We ran ωB97M-V//r2SCAN+rVV10 on the reaction O-H* + O-HfCl3* → (O)2HfCl2* + HCl (later ligand exchange; following O-H* + HfCl4 → O-HfCl3* + HCl; the grafted Hf is bonded to one O and one OH of the surface) on amorphous SiO2 with an areal OH density of 4.1 groups/nm² (slab model with a 1.45 nm² lateral cell) (remark: not checked against measurements; one patch of a glass that a learned potential made) and found that its reaction energy (to the separated products) is 0.84 eV, its reaction energy (to the adsorbed products, before desorption) is 0.45 eV and its desorption energy of the gaseous product is 0.38 eV.

We ran PBEsol (partly with r2SCAN force constants) + T-matrix and Boltzmann transport on W on Ge's site in zinc-blende GeSi (F-43m) (ordered model, neutral, 2 unpaired electrons, 1e20 defects/cm³) (remark: the same calculation in r2SCAN missed its lab check; leaves out scattering by the defect's spin or reorientation; from a small supercell, whose images affect the defect strongly; the real, disordered material conducts heat much less well) and found that its lattice thermal conductivity at 300 K (with only the defect's mass change) is 46.7 W/(m K) and its lattice thermal conductivity at 300 K (with only the defect's force-constant change) is 51.4 W/(m K).

When the reaction N-H* + SiH3Me → N-SiH2Me* + H2 (SiH3Me = methylsilane) on amorphous Si3N4 with 4.3×10¹⁴ cm⁻² NH2 and 4.3×10¹⁴ cm⁻² NH (supercell area 1.16 nm², p_gas = 10 Pa) is calculated with transition-state theory on r2SCAN+rVV10 (remark: not checked against measurements; its edge-sharing tetrahedra may be unusually reactive; one patch of a glass that a learned potential made; the slab has a lower form), the log10 of the prefactor of desorption of the gaseous product in s⁻¹ (250 °C) is 12.6 and the log10 of the rate constant of desorption of the gaseous product in s⁻¹ (250 °C) is 12.7.

When HF on the (0001) surface of ruthenium precovered with 11.8 oxygen atoms per nm² (slab area 1.02 × 10⁻¹⁴ cm² per cell) is calculated with optB88-vdW//rev-vdW-DF2 (remark: the same calculation in rev-vdW-DF2 missed its lab check on clean surfaces), the adsorption energy (negative if bound) is -0.24 eV and the change in adsorption energy from the clean surface (positive if weaker) is -0.01 eV.

When the gas-phase ion-pair formation e⁻ + Ge(CH2SiMe3)Cl3 → GeCl3⁻ + CH2SiMe3⁺ (rearranged) + e⁻ is calculated with ωB97M-V//ωB97X-D3(BJ) (remark: not checked against measurements), the thermochemical threshold energy at 0 K is 5.90 eV.

We ran r2SCAN+rVV10 on the band of the bend of SiH bonded to Ge and two Si (2 modes per cell) at the reacting site after the step SiH2Cl2(g) → SiHCl2* + H* (at the two atoms of one dimer (bare Si and bare Ge)) on bare Si(001)-2×1 (computational cell 2.4 nm² in area) (remark: not checked against measurements; this method's intensities are noisy on Si and Ge, and weak ones by twofold or more; the product may have lower forms) and found that its infrared intensity (per cell, field normal to the surface) is 0.1 km/mol.

We ran B3LYP-D4/C-PCM on aqueous AlF2(H2O)-OAl(OH)2(H2O) (before any attack on the bond shown by the dash, its lowest tautomer has a proton moved) and found that its Al-O distance (bond to the leaving group) is 1.817 Å.

When the decomposition of chemisorbed or physisorbed CH3CCH2 to surface-bound CH3CCH and H on Co/Si-terminated CoSi(100) is calculated with optB88-vdW//rev-vdW-DF2 (remark: the same calculation in rev-vdW-DF2 missed its lab check), the activation barrier from the adsorbed reactant is 1.23 eV.

We ran transition-state theory on r2SCAN+rVV10 on the reaction O-H* + MoOF4 → O-MoOF3* + HF on hydroxylated m-ZrO2(-111) slab carrying 4.5 bridging OH per nm² (supercell area 1.33 nm², p_gas = 10 Pa) (remark: not checked against measurements; other bonds change too) and found that its Arrhenius activation energy of desorption of the gaseous product (250 °C) is 0.88 eV, its log10 of the prefactor of desorption of the gaseous product in s⁻¹ (250 °C) is 15.9 and its log10 of the rate constant of desorption of the gaseous product in s⁻¹ (250 °C) is 7.4.

We ran harmonic transition-state theory on rev-vdW-DF2 on the reaction CH3Cl* → CH3* + Cl* on Si-terminated HfSi(210) (axes b < c < a) (remark: this method missed its lab check on barriers) and found that its log10 of the forward rate constant in s⁻¹ (200 °C) is 5.9, its log10 of the forward rate constant in s⁻¹ (300 °C) is 7.1, its log10 of the forward rate constant in s⁻¹ (400 °C) is 8.0, its log10 of the backward rate constant in s⁻¹ (300 °C, per site at unit coverages) is -4.2 and its log10 of the reaction probability per collision from the gas (300 °C) is -1.6.

When substitutional Cr on the Ga site (Cr_Ga) in wurtzite gallium mononitride (P6_3mc) (charge 0, spin 3/2, about C1 symmetry, nucleus: Ga with 4 N at 1.94 to 1.96 Å, 3.21 Å from the atom with the most spin) is calculated with DD-PBE0 on HSE06 geometries (remark: the isotropic part lacks core polarization), the isotropic ⁶⁹Ga hyperfine coupling a is 18.2 MHz and the axial ⁶⁹Ga hyperfine coupling b (A∥ = a + 2b) is 1.05 MHz.

When SiClN(CH3)2 adsorbate on TaSi2(10-12), Si-terminated is calculated with rev-vdW-DF2 (remark: this method missed its lab check), the formation energy (against CH4(g), NH3(g), SiH4(g), HCl(g) and H2(g)) is -0.78 eV.

We ran ωB97M-V//ωB97X-D3(BJ) on gaseous SnO(OH) (name: hydroxooxotin) (remark: not checked against measurements) and found that its vertical ionization energy is 10.21 eV, its adiabatic ionization energy (the cation is rearranged) is 8.75 eV, its vertical electron affinity is 2.40 eV, its adiabatic electron affinity is 2.72 eV and its anion vertical detachment energy is 2.98 eV.

We ran scalar-relativistic MP2 on an isolated neutral Cu–Cu atom pair (energies in the center-of-mass system, classical scattering by the repulsive branch of the lowest state identified) (remark: not checked against measurements; less sure, as one determinant describes the pair poorly) and found that its momentum-transfer cross section (at 100 eV) is 3.49 Å².

When the reaction RhO(chd)* → Rh(chd)* + O* on Rh(211) (chd: 1,3-cyclohexadiene) is calculated with rev-vdW-DF2 (remark: this method puts whole depositions too far uphill), the reaction energy (each species adsorbed separately) is -0.38 eV.

When an isolated pair of neutral O and Ir atoms (lowest electronic state found, head-on collision, by centre-of-mass energy) is calculated with scalar-relativistic r2SCAN (remark: not checked against measurements), the distance of closest approach (at 300 eV) is 0.683 Å, the distance of closest approach (at 1000 eV) is 0.4858 Å and the distance of closest approach (at 3000 eV) is 0.3297 Å.